Simulation summary

Pd (palladium) (Fm-3m, #225), in shear on (111) along [-1-12], other stresses relaxed | r²SCAN (remark: a lower, probably false magnetic state was set aside; past the first instability in r2SCAN) | length of the most stretched Pd–Pd bond at 23.6% shear strain: 3.052 Å | length of the most stretched Pd–Pd bond at 24.5% shear strain: 3.066 Å | length of the most stretched Pd–Pd bond at 25.4% shear strain: 3.080 Å | length of the most stretched Pd–Pd bond at 26.2% shear strain: 3.094 Å | length of the most stretched Pd–Pd bond at 28% shear strain: 3.123 Å | length of the most stretched Pd–Pd bond at 31.5% shear strain: 3.180 Å